calcium iridium oxide (CaIr2O5) [Pnnm], compare: mixture by LDA against the same mixture relaxed again -> formation energy with respect to competing phases (LDA) 36 meV/atom
Th-Ni-Ir compound ThNi2Ir3 [P6/mmm], compare: mixture by LDA against the same mixture relaxed again -> formation energy with respect to competing phases (LDA) -25 meV/atom
Fe-Co-Al-Sn compound Fe7CoAlSn [R3m], compare: mixture by LDA against the same mixture relaxed again -> formation energy with respect to competing phases (LDA) 8 meV/atom
calcium lanthanum samarium oxide (Ca11La3Sm2O14) [P4mm], compare: mixture by LDA against the same mixture relaxed again -> formation energy with respect to competing phases (LDA) 2 meV/atom
Ca2Si3S [R-3m], compare: mixture by LDA against the same mixture relaxed again -> formation energy with respect to competing phases (LDA) 26 meV/atom
Hf-Mn-In compound Hf2MnIn [P4/mmm], compare: mixture by LDA against the same mixture relaxed again -> formation energy with respect to competing phases (LDA) 20 meV/atom
calcium acetylide [I4/mmm], compare: mixture by LDA against the same mixture relaxed again -> formation energy with respect to competing phases (LDA) 250 meV/atom